DFT results

amorphous InGaZnO₄ with an amorphous Al₂O₃ overlayer, added In atom (bonded to 5 O at 2.01 to 2.13 Å; 5.1 Å into the amorphous Al2O3 from the interface) at In on Al's site (charge 0; 5.1 Å into the amorphous Al2O3 from the interface) in a stack; PBEsol ΔSCF on HSE06 geometries (remark: atoms' shifts narrowly missed their lab check; one small model of the interface); difference of the In 3d binding energy from that of gaseous InCl3 (the solid's counted on a scale that puts the mean O 1s line of the amorphous Al2O3 at 531 eV, and the gas's from the vacuum level) -8.90 eV